DFT results

r2SCAN+rVV10 gives HCl phase III a volumetric mass density of 1.68 g cm⁻³, a decomposition energy (negative if stable) of -526 meV per atom and a cohesive energy of 2.46 eV per atom. Experimentally, it has a density of 1.507 g/cm³ (rhombic, 81 K). r2SCAN meta-GGA predicts that Fe$_{4}$CaSb$_{12}$ in #204 has a volumetric mass density of 7.36 g cm⁻³, a decomposition energy (negative if stable) of 47 meV per atom, a cohesive energy of 3.10 eV per atom and a N(E$_{F}$) of 0.25 per eV per atom. r2SCAN meta-GGA predicts that ReAlSi in Pnma has a volumetric mass density of 9.93 g cm⁻³, a decomposition energy (negative if stable) of 45 meV per atom and a cohesive energy of 5.75 eV per atom. r2SCAN meta-GGA predicts that Ti$_{2}$Mg$_{2}$CO$_{3}$ in #166 has a volumetric mass density of 4.39 g cm⁻³, a cohesive energy of 6.08 eV per atom and a N(E$_{F}$) of 0.255 per eV per atom. r2SCAN+D4 predicts that HIO in Pnma has a volumetric mass density of 3.71 g cm⁻³. r2SCAN+rVV10 gives SnNa$_{2}$O$_{2}$ in #19 a volumetric mass density of 4.09 g cm⁻³, a decomposition energy (negative if stable) of 52 meV per atom and a cohesive energy of 3.87 eV per atom. r2SCAN meta-GGA predicts that CuTh$_{2}$P$_{3}$O$_{12}$ in #15 has a volumetric mass density of 5.40 g cm⁻³, a decomposition energy (negative if stable) of -6 meV per atom and a cohesive energy of 6.25 eV per atom. r2SCAN meta-GGA gives NbRbS$_{2}$ in #194 a volumetric mass density of 4.74 g cm⁻³, a decomposition energy (negative if stable) of 61 meV per atom and a cohesive energy of 4.61 eV per atom. r2SCAN meta-GGA predicts that TiLi$_{6}$Si$_{2}$O$_{9}$ in #36 has a volumetric mass density of 2.63 g cm⁻³ and a cohesive energy of 5.47 eV per atom. r2SCAN meta-GGA gives ordered BaAlGe$_{0.5}$Si$_{0.5}$ in #187 a volumetric mass density of 4.23 g cm⁻³, a decomposition energy (negative if stable) of -2 meV per atom, a cohesive energy of 3.83 eV per atom and a N(E$_{F}$) of 0.45 per eV per atom. r2SCAN+rVV10 gives Na2VO2N in Cmc21 a volumetric mass density of 2.84 g cm⁻³, a decomposition energy (negative if stable) of -9 meV per atom and a cohesive energy of 4.84 eV per atom. r2SCAN meta-GGA gives NiAc$_{3}$La in #221 a volumetric mass density of 7.33 g cm⁻³, a cohesive energy of 3.84 eV per atom and a N(E$_{F}$) of 1.158 per eV per atom.